DFT results

Crystal	Functional	Remark	Thermochemical threshold energy at 0 K [eV]
the gas-phase ion-pair formation e⁻ + SiMe2(CF3) → SiMe(CF3)⁻ + CH3⁺ + e⁻	B2GP-PLYP-D3(BJ)//ωB97X-D3(BJ)	not checked against measurements	11.14
electron ionization of gaseous W(CO)(N₂) with neutral loss of W(N₂) to leave CO⁺ and 2 free electrons	ωB97M-V//ωB97X-D3(BJ)	not checked against measurements; includes a large, rough spin-orbit shift; a ground state's spin is unsure	15.17
gas-phase DI channel e⁻ + ZrCl₃Br → 2e⁻ + ZrCl₃⁺ + Br	ωB97M-V//ωB97X-D3(BJ)	not checked against measurements	11.98
gas-phase dissociative electron attachment e⁻ + SbMe2(iPr) → SbMe(iPr) + CH3⁻	CCSD(T)//ωB97X-D3(BJ)	not checked against measurements	2.47